DFT results

Compound & Case & Theory & Remark & Average interatomic distance in the bonds that stretch [Å] & Cartesian interatomic force constant along the bond [eV/Å²] \\
\hline
α-cristobalite SiO$_2$(101) surface with 4.9 single silanol groups per nm² & band of the antisymmetric C-H stretch of CH3 bonded to C (2 modes per cell) at the reacting site after the step O-MoCl4* + AlEt3 → O-MoEtCl3* + AlEt2Cl (earlier: MoCl5 binds at O-H and loses Cl as HCl), simulation cell of 1.6 nm² & r2SCAN+rVV10 & the product may have lower forms & 1.093 & 29.8 \\